When TaNb2CN2 (C2/m, no. 12) is calculated with MACE-MPA-0 (machine-learned potential), the K_0 is 332 GPa.